DFT results

[DD-RSH-CAM with spin-orbit coupling] In2(CN2)3 (space group R-3c): computed VBM–CBM gap = 4.71 eV
[r²SCAN] SrSiN2 (space group P21/c): ρ_calc = 4.33 g/cm³, ΔE vs. competing phases = -90 meV/atom, cohesive energy Ec = 5.40 eV/atom
[HSE06] Sr3Zr2O7 (space group Fmm2): computed VBM–CBM gap = 4.83 eV
[r²SCAN] PrMgSn (space group Pnma): volume per atom = 27.4 Å3/atom
[r²SCAN] BeGeN2 (space group Pmc21): net magnetic moment μ = 0.00 Bohr magnetons per atom
[r2SCAN+rVV10] MgGa2Te2Se2 (space group C2), (130) surface: surface formation energy = 0.57 J/m2
[a search for surface states (r2SCAN+rVV10)] La2S3 (space group Pnma): computed Eg(surface, semilocal) = 1.28 eV
[r2SCAN+rVV10] Sb2Te2S (space group Pnma): ρ_calc = 5.90 g/cm³, ΔE vs. competing phases = 44 meV/atom, cohesive energy Ec = 2.88 eV/atom
[the study of doping limits (r2SCAN+rVV10, against HSE06's band edges)] MgCd4Te5 (space group I-4m2): p-type Fermi level limit above Ev = -0.02 eV, n-type Fermi-level pinning position below the conduction band edge = -0.13 eV, higher of the two doping limits, each measured into the gap from its band edge = -0.02 eV
[r²SCAN] Sc2ZrCo (space group Cmcm), (010) surface, treated as non-magnetic: surface formation energy = 1.26 J/m2
[r²SCAN] gallium niobate (space group Cmmm), (010) surface: VBM depth below vacuum = 7.55 eV
[r²SCAN] Sc2HfN3 (space group Immm), (105) surface: electron work function = 1.77 eV
[r²SCAN] Cu4FeSe4 (space group I-42m): computed VBM–CBM gap = 0.00 eV
[r²SCAN] CrMn6SnN2 (space group P4/mmm), (001) surface (remark: on the Mn2N side of (001), next to Mn): activation barrier Ea for dissociative adsorption of H2(g) calculated with the r2SCAN functional = 0.683 eV, dissociative chemisorption energy of H2 with fragments on neighbouring sites at the r²SCAN level = -0.48 eV, H2 dissociation TS energy (r2SCAN) = 0.68 eV
[RPA, on RPBE's structures] Zr2SiAs3 (space group P-4m2), (001) surface, sites: 1: adsorption energy ΔE_ads of H at the random-phase approximation (RPA) level = -0.33 eV
[r²SCAN] Y2MnFeO6 (space group P21/c): formation enthalpy = -2.91 eV/atom